First-principles data

Calculations on La6Sn2CN in Fm-3m with r²SCAN yield a bulk modulus B of 70 GPa.

Calculations on Ca2Hg in Pnma with r²SCAN yield a bulk modulus B of 31 GPa.

With r²SCAN, we obtain for YZrAl2 in Pmmm a bulk modulus B of 80 GPa.

Calculations on HfCuSi in P4/nmm with r²SCAN yield a bulk modulus B of 163 GPa.